A S(Te) center (site 1 of 2) in LaCsTe2 (R3m, #160) (on 1 of 14 sublattice sites) was studied in r²SCAN+D4, where its substitution energy E_sub equals -0.79 eV.

Within DFT (r2SCAN), Hf substituting for Zr in Zr2PtSi2 (C2/m) (1 in 14) is found to have a substitution energy E_sub of 0.27 eV.